Computed values

Calculations on the reaction O-H* + NiCp2 → O-Ni(C5H5)* + CpH (NiCp2 = bis(cyclopentadienyl)nickel) at a full inhibitor layer of (dimethylamino)trimethylsilane (bound by SiMe3(NMe2) + H* → SiC3H9* + C2H7N; 2.8 per nm²) on amorphous SiO2 with 4.1 OH per nm² (1.45 nm² cell, gas at 10 Pa) with transition-state theory on optB88-vdW//r2SCAN+rVV10 (remark: not checked against measurements; one patch of a glass that a learned potential made; the slab has a lower form; with estimated vibrations) yield a log10 of the net rate per site in s⁻¹, ignoring competing reactions (150 °C) of -23.5, a log10 of the net rate per site in s⁻¹, ignoring competing reactions (250 °C) of -19.0 and a log10 of the net rate per site in s⁻¹, ignoring competing reactions (350 °C) of -15.9.

Calculations on the reaction O-H* + MoO2(acac)2 → O-MoO2(acac)* + Hacac (MoO2(acac)2 = bis(acetylacetonato)dioxomolybdenum) on O-terminated TiN(111) with 1 ML O on the sites of the next N layer and H on 1/3 of the O atoms (10 Pa gas pressure, 1.62 nm² cell) with transition-state theory on optB88-vdW//r2SCAN+rVV10 (remark: r2SCAN+rVV10 missed its lab check on sticking probabilities; a structure isn't fully relaxed; includes a rearrangement of the surface; other bonds change too; the path was followed in a higher electronic state) yield a log10 of the net rate per site in s⁻¹, ignoring competing reactions (150 °C) of -5.6, a log10 of the net rate per site in s⁻¹, ignoring competing reactions (250 °C) of -2.2, a log10 of the net rate per site in s⁻¹, ignoring competing reactions (350 °C) of -2.1 and a log10 of the net rate per site in s⁻¹, ignoring competing reactions (450 °C) of -2.3.

With transition-state theory on rev-vdW-DF2//r2SCAN+rVV10, we obtain for the reaction [C4H9S]* + ZnEt2 → Et* + [C4H9S]ZnEt (ZnEt2 = diethylzinc) at a full inhibitor layer of butanethiol (bound by BuSH + OH* → C4H9S* + H2O; 3.3 per nm²), less one molecule per cell, on amorphous HfO2 surface bearing 6.7 OH groups per nm² (10 Pa gas pressure, 1.19 nm² cell) (remark: not checked against measurements; one patch of a glass that a learned potential made; the product can fall back, so it assumes a further step that takes 1 s; with estimated vibrations) a log10 of the net rate per site in s⁻¹, ignoring competing reactions (150 °C) of -15.9, a log10 of the net rate per site in s⁻¹, ignoring competing reactions (250 °C) of -12.0 and a log10 of the net rate per site in s⁻¹, ignoring competing reactions (350 °C) of -9.3.

With transition-state theory on optB88-vdW//r2SCAN+rVV10, we obtain for the reaction [C4H9S]* + Ru(EtCp)2 → EtCp* + [C4H9S]Ru(EtCp) (Ru(EtCp)2 = bis(ethylcyclopentadienyl)ruthenium) at a full inhibitor layer of butanethiol (bound by BuSH → C4H9S* + ½ H2; 5.3 per nm²), less one molecule per cell, on W(110) with a (2×1) array of threefold-coordinated O adatoms at a coverage of 0.5 ML (10 Pa gas pressure, 1.70 nm² cell) (remark: not checked against measurements; a lower path may exist; from a constrained structure, not a true saddle; the final products' energy is unknown; the reference layer relaxed to a lower form; with estimated vibrations) a log10 of the net rate per site in s⁻¹, ignoring competing reactions (150 °C) of -47.7, a log10 of the net rate per site in s⁻¹, ignoring competing reactions (250 °C) of -38.7 and a log10 of the net rate per site in s⁻¹, ignoring competing reactions (350 °C) of -32.6.

Calculations on the reaction 2 PC8H18O3* → PC8H18O2* + PC8H17O3* + HO* at a full inhibitor layer of octylphosphonic acid (bound by OctPO3H2 → PC8H18O3* + ½ H2; 5.4 per nm²) on bare Cu(111) surface (1.48 nm² supercell) with transition-state theory on optB88-vdW//r2SCAN+rVV10 (remark: r2SCAN+rVV10 missed its lab check on layers' densities and losses; a lower path may exist; faster ways of decomposing weren't searched; other bonds change too; the product can fall back, so it assumes a further step that takes 1 s; the products may lie far above their lowest places; with estimated vibrations) yield a log10 of the net rate per site in s⁻¹, ignoring competing reactions (150 °C) of -25.6, a log10 of the net rate per site in s⁻¹, ignoring competing reactions (250 °C) of -20.7, a log10 of the net rate per site in s⁻¹, ignoring competing reactions (350 °C) of -17.4 and a log10 of the net rate per site in s⁻¹, ignoring competing reactions (450 °C) of -15.0.

With transition-state theory on rev-vdW-DF2//r2SCAN+rVV10, we obtain for the reaction HfCl4 → HfCl3* + Cl* at a full inhibitor layer of butyltrihydroxysilane (bound by Si(nBu)(OH)3 → SiC4H11O3* + ½ H2; 5.1 per nm²) on bare Ru(0001) surface (10 Pa gas pressure, 1.57 nm² cell) (remark: not checked against measurements; from a constrained structure, not a true saddle; the inhibitors move aside, over an unknown barrier; the product can fall back, so it assumes a further step that takes 1 s; the top may be a constrained point on the way into the layer; the top of the way in, as none of the reaction's own was located; with estimated vibrations) a log10 of the net rate per site in s⁻¹, ignoring competing reactions (150 °C) of -11.9, a log10 of the net rate per site in s⁻¹, ignoring competing reactions (250 °C) of -12.2 and a log10 of the net rate per site in s⁻¹, ignoring competing reactions (350 °C) of -12.3.